Computed values

HSE06 gives Pb2Zn2BiSbF2 [P4mm] a theoretical band gap of 0.00 eV. HSE06 predicts that Ga2Al2As3Sb [Cmm2] (+1% uniaxial strain along [010]) has a theoretical band gap of 1.10 eV. HSE06 gives Ag2CdSnTe4 [I-42m, no. 121] a theoretical band gap of 0.61 eV. r2SCAN gives KAgTl2O2 [Cm] a theoretical band gap of 0.89 eV.